{"compound": "amorphous In-Ga-O with In:Ga = 2:1", "system": "Ga atom (bonded to 4 O; 2.65 Å from the defect) at interstitial H (charge -1; as H on metal; nearest metals In at 1.7 Å, Ga at 2.6 Å, In at 2.8 Å, In at 3.0 Å and In at 3.4 Å)", "method": "r²SCAN", "remark": "not checked against measurements; a learned potential made the glass; usually not the lowest form at this charge; includes a lasting rearrangement of the glass; without the cell's charged background, about 0.2 eV higher per unit of positive charge; with the core hole its sign may differ", "Ga 1s BE shift (initial state only) vs. mean Ga BE of the defect-free film [eV]": 0.00, "Ga 1s BE shift (initial state only, same atom, defective minus pristine) [eV]": -0.06}
{"compound": "α-cristobalite SiO2(101) slab bearing 4.9 single silanols (≡Si-OH) per square nanometer of surface", "system": "band of the bend of CH bonded to two C and Hf (mixed with the C-C stretch of CH bonded to two C and Hf; the highest in wavenumber of 5 such; 2 modes per cell) at the reacting site after the step O-Hf(C5H5)(NMe2)(OH)* + H2O → O-Hf(C5H5)(OH)2* + HNMe2 (earlier: HfCp(NMe2)3 binds at O-H and loses NMe2 as HNMe2, then H2O replaces the grafted group's NMe2 with OH, releasing HNMe2), 1.6 nm² supercell", "method": "GGA-PBEsol", "remark": "such values missed their lab check in r2SCAN+rVV10; the product may have lower forms", "intensity-weighted band center in the harmonic approximation [cm⁻¹]": 1425}
{"compound": "α-alumina", "space_group": "#167", "system": "Al-site Y paired with Al-site Mg (YAl–MgAl), charge +1, spin 1, about C1 symmetry, nucleus: O with 3 Al at 1.88 to 2.13 Å, with the most spin", "method": "DD-PBE0 on HSE06 geometries", "isotropic part of the ¹⁷O hyperfine tensor [MHz]": -28.6, "anisotropic ¹⁷O hyperfine coupling constant b (A∥ = a + 2b) [MHz]": -60.4, "CQ(¹⁷O) [MHz]": -13.2, "net spin within the atom's Voronoi cell [electrons]": 0.783}
{"compound": "gaseous VI4", "system": "name: vanadium tetraiodide", "method": "CCSD(T)//ωB97X-D3(BJ)", "remark": "not checked against measurements; a large triples correction; this method's vertical and adiabatic electronic energies are in an impossible order, so at least one is poor", "vertical IP [eV]": 7.62, "adiabatic ionization energy [eV]": 7.78}
{"compound": "amorphous SiO2 with an orthorhombic Hf0.5Zr0.5O2(100) overlayer", "system": "O atom (bonded to 1 Si at 1.61 Å and 1 Hf at 2.15 Å with an angle of 125°; 6.3 Å from the defect's centre; 0.7 Å into the amorphous SiO2 from the interface) at interstitial H (charge -1; 0.4 Å into the amorphous SiO2 from the interface) in a stack", "method": "HSE06 ΔSCF", "remark": "atoms' shifts narrowly missed their lab check; one small model of the interface; the alloy is an ordered stand-in; includes this model's interface dipole", "O 1s core-level shift from the average line within undefected orthorhombic-phase Hf0.5Zr0.5O2 [eV]": -0.52}
{"compound": "amorphous Ga-Zn oxide (Ga:Zn = 1:1)", "system": "Ga atom (bonded to 4 O; 3.53 Å from the defect) (the higher in coupling of 2 such) at an O vacancy with one H 2.4 Å away (charge -1; as H on metal; the missing O was bonded to 1 Ga and 2 Zn; the metals nearest to the vacant site are Ga at 1.4 Å, Zn at 1.6 Å, Zn at 1.7 Å, Ga at 3.3 Å and Ga at 3.4 Å)", "method": "HSE06 on r²SCAN geometries", "remark": "such values missed their lab check; a learned potential made the glass; metals trap two of the electrons", "⁷¹Ga quadrupolar coupling constant C_Q [MHz]": 16.5}
{"compound": "gaseous ScCl3(OMe2)", "system": "name: trichloro(dimethyl ether)scandium", "method": "G0W0@ωB97X-D3(BJ)//ωB97X-D3(BJ)", "remark": "not checked against measurements", "binding energy of occupied level 1, counted from the highest, with levels of like energy grouped [eV]": 11.1, "binding energy of occupied level 2, counted from the highest, with levels of like energy grouped [eV]": 11.5, "binding energy of occupied level 3, counted from the highest, with levels of like energy grouped [eV]": 11.7, "binding energy of occupied level 4, counted from the highest, with levels of like energy grouped [eV]": 12.1, "binding energy of occupied level 5, counted from the highest, with levels of like energy grouped [eV]": 12.7, "binding energy of occupied level 6, counted from the highest, with levels of like energy grouped [eV]": 12.8}
{"compound": "ZrSiO4", "space_group": "I41/amd", "system": "interstitial H, charge +1, C1 symmetry, local vibrational mode: the 2nd highest of 4, a bend or wag of H across its bond to O", "method": "RPBE at r²SCAN's lattice", "vibrational frequency in the harmonic approximation [cm⁻¹]": 1222}
{"compound": "borophosphosilicate glass with three B and two P to 14 Si (modelled as Si28B6P4O75)", "system": "reaction B-O + HBr → B-Br + H-O of one molecule with one B-O bond, at one 1.36 Å bond picked as typical, with the attacked B bonded to 3 O, and the leaving O to 1 B and 1 Si at an angle of 137° to the bond", "method": "PBE0-D3(BJ) on r²SCAN+rVV10 geometries", "remark": "the glass is a bond-switching model", "computed band gap Eg at Γ of the pristine host (no molecule present) [eV]": 7.73, "computed zone-center band gap of the supercell with the intact molecule next to the reaction site [eV]": 7.61}
{"compound": "amorphous In-Zn-O with In:Zn = 1:5", "system": "Zn atom (bonded to 4 O; 3.50 Å from the defect) at an O vacancy (charge +2; the missing O was bonded to 2 In and 2 Zn; nearest metals In at 2.2 Å, Zn at 2.2 Å, In at 2.4 Å, Zn at 2.5 Å and Zn at 3.2 Å)", "method": "r²SCAN", "remark": "such values missed their lab check; a learned potential made the glass; the structure isn't a minimum in HSE06", "C_Q (e²qQ/h) of ⁶⁷Zn [MHz]": 33.3, "asymmetry parameter η of the electric field gradient tensor": 0.25}
{"compound": "the reaction cyclo[CCHCH2CH2CHCHCH2CH]* + O* → cyclo[CCH2CH2CHCCHCH2CH]* + OH* on Pt(111)", "method": "rev-vdW-DF2", "transition-state C–H bond length for the bond being broken [Å]": 1.39, "H-O bond length in the transition state (forming bond) [Å]": 1.28, "imaginary frequency of the transition state (magnitude, rigid slab) [cm⁻¹]": 1560, "q_ads(TS), net Bader charge [e]": -0.49, "ΔE_ZPE‡ for the forward reaction [eV]": -0.19}
{"compound": "wurtzite aluminum nitride", "system": "Al-site Mo (MoAl), net magnetization 3 μB (q = 0), 4 μB (q = -1), metastable geometry for q = 0", "method": "HSE", "remark": "such values missed their lab check", "photoluminescence linewidth at 0 K for recombination of a valence-band hole with the defect in charge state -1 [eV]": 0.49}
{"compound": "cubic gallium phosphide", "system": "Ga-site K (KGa)", "method": "HSE", "(2-/1-) double acceptor level above the valence band [eV]": 1.20, "(2-/1-) double acceptor level below the conduction band [eV]": 1.06}
{"compound": "near-interface Si-O bond (regular, non-defective) in the SiO2/Si0.5Ge0.5(001) stack, Si0.5Ge0.5 strained to Si", "system": "0.8 Å into the amorphous SiO2 from interface 1, total charge 0, reaction: Si-O + HF → Si-F + H-O", "method": "HISS", "remark": "one path at one site in one model; an end point may not be fully relaxed; not checked against measurements", "relative energy of the initial state (zero: separated neutral site and HF gas molecule) [eV]": -0.06, "ETS relative to neutral site + HF(g) [eV]": 1.70, "energy change from the isolated neutral site and gaseous HF to the final state [eV]": 1.29}
{"compound": "baddeleyite-type hafnium oxide", "system": "Hf-site Ir (IrHf), charge -2, spin 1/2, about C1 symmetry, nucleus: Hf with 7 O at 2.05 to 2.27 Å and 1 Ir at 2.85 Å, 2.85 Å from the atom with the most spin", "method": "r²SCAN on HSE06 geometries", "remark": "this charge is never the stable one", "net spin within the atom's Voronoi cell [electrons]": -0.004}
{"compound": "amorphous In-Ga-Zn-O (In:Ga:Zn = 1:3:6)", "system": "Ga atom (bonded to 4 O at 1.82 to 1.93 Å), pristine structure from quench run 7", "method": "r²SCAN with semicore states", "remark": "such values missed their lab check; a learned potential made the glass", "⁷¹Ga quadrupolar coupling constant C_Q [MHz]": 21.8}